First-principles data

Mg2Cd2Zn2Se5S in C2
functional: HSE06
remark: doubtful: it includes the strain energy of another functional's geometry
MgCdZnS3–MgCdZnSe3 mixing energy (Imm2 endmembers as reference): 0.095 meV atom⁻¹

MgCdZnSe2S in C2
functional: r2SCAN+D4
remark: doubtful: it includes the strain energy of another functional's geometry
MgCdZnS3–MgCdZnSe3 mixing energy (Imm2 endmembers as reference): 6.997 meV atom⁻¹